InCr$_2$Y$_2$ (Cmmm, orthorhombic) by OFR2 (remark: doubtful: it includes the strain energy of another functional's geometry) -> energy of formation 0.11 eV/atom
CuNiLaNaAs$_2$ (P$\bar{6}$m2, hexagonal), 2/2 SL by OFR2 -> energy of formation -0.71 eV/atom
Nb$_2$SiC (P6$_3$/mmc, hexagonal) by PBEsol -> energy of formation -0.66 eV/atom
PbSnPt$_{10}$ (Pmmm, orthorhombic), 1/1 SL by r2SCAN+SOC (remark: doubtful: it includes the strain energy of another functional's geometry) -> energy of formation -0.09 eV/atom
PdPtZr$_6$ (Pm$\bar{3}$, cubic) by r2SCAN+rVV10 (remark: doubtful: it includes the strain energy of another functional's geometry) -> energy of formation -0.46 eV/atom
Ni$_2$MnLu$_2$ (Immm, orthorhombic) by N12 -> energy of formation -0.27 eV/atom
Cr$_4$BC (P4/mbm, tetragonal), 2/2 SL by r²SCAN -> energy of formation -0.02 eV/atom
Ni$_2$Co$_2$Nb$_3$Ta (Cm, monoclinic), 2/2 SL by r²SCAN -> energy of formation -0.04 eV/atom
antifluorite Mg$_2$C by r²SCAN -> energy of formation 0.11 eV/atom
CaLaTeSe (P4mm), 2 + 2 superlattice by r²SCAN -> energy of formation -2.01 eV/atom
NiCuU$_2$P$_4$ (P2$_1$/m, monoclinic), 2/2 SL by HSE06 (remark: doubtful: it includes the strain energy of another functional's geometry) -> energy of formation -1.01 eV/atom
SnNiCaGe$_2$ (I4mm, tetragonal) by r²SCAN -> energy of formation -0.37 eV/atom